First-principles data

| Compound | Symmetry | Case | Theory | Remark | Result |
|---|---|---|---|---|---|
| NiCoMnHf | F-43m, no. 216 | Fe_Co center, 25% Fe | PW91 | - | density of states within about 0.4 eV of the Fermi level 0.834 states/eV per atom; spin polarisation near the Fermi level -14.82 %; net spin moment of the cell 17.07 μB; largest spin moment on one atom 3.139 μB |
| PtTe | R-3m, no. 166 | Vac_Te⁰ center, 28-atom cell | DFT (PBE) | - | density of states within about 0.4 eV of the Fermi level 0.487 states/eV per atom |
| NiFeNb2S2 | Pm, no. 6 | Sb_Nb center (site 2 of 2), 12.5% Sb | DFT (PBE) | doubtful | density of states within about 0.4 eV of the Fermi level 0.513 states/eV per atom |
| WTaSSe3 | P3m1, no. 156 | Fe_W center, 1 in 4 | DFT-LDA | - | density of states within about 0.4 eV of the Fermi level 0.528 states/eV per atom; spin polarisation near the Fermi level 15.51 %; net spin moment of the cell 1.8 μB; largest spin moment on one atom 1.736 μB |